tetragonal ThNBr in P4/nmm; r²SCAN+rVV10; rms atomic displacement of thorium per Cartesian direction at 0 K 0.028 Å; rms atomic displacement of nitrogen per Cartesian direction at 0 K 0.053 Å; rms atomic displacement of bromine per Cartesian direction at 0 K 0.046 Å
orthorhombic KNd2CuS4 in Cmcm; r²SCAN; average LO phonon energy 31 meV
tetragonal Ba2HfTiO6 in P4mm; r²SCAN; NN Ti–O separation 1.80 Å; NN Hf–O separation 2.07 Å; NN Ba–O separation 2.86 Å
monoclinic NaGaSi2O6 in C2/c; r²SCAN; rms atomic displacement of sodium per Cartesian direction at 0 K 0.064 Å; rms atomic displacement of gallium per Cartesian direction at 0 K 0.036 Å; rms atomic displacement of silicon per Cartesian direction at 0 K 0.039 Å; rms atomic displacement of oxygen per Cartesian direction at 0 K 0.054 Å
orthorhombic BaCuScTeSe2 in Cmcm; r²SCAN with spin–orbit coupling (remark: The undoped crystal's own electrons and holes change the coefficient by 10 μV/K or more up to 10¹⁸ per cm³ at 600 K and up to 10¹⁹ at 900 K, and the second set's often at heavier doping and lower temperature too. Those values hang on the gap, and on giving electrons and holes the same relaxation time. r2SCAN usually makes a gap too narrow. HSE06 gives these bands a gap of 0.93 eV); Seebeck coefficient S of the undoped material at room temperature 276 μV/K; Seebeck coefficient S of the undoped material at 600 K 120 μV/K; Seebeck coefficient S of the undoped material at 900 K 71 μV/K
hexagonal CaNi4B in P6/mmm; r²SCAN; rms atomic displacement of calcium per Cartesian direction at 0 K 0.049 Å; rms atomic displacement of nickel per Cartesian direction at 0 K 0.043 Å; rms atomic displacement of boron per Cartesian direction at 0 K 0.058 Å
Ag2Se in Pnma; r²SCAN; NN Ag–Se separation 2.66 Å
monoclinic Th(TeO3)2 in P21/c; r²SCAN; frequency of the most intense IR-active phonon 608 cm^-1; integrated IR intensity (strongest peak) 1382 km/mol; total infrared absorption intensity 7780 km/mol; max. polar LO freq. 802 cm^-1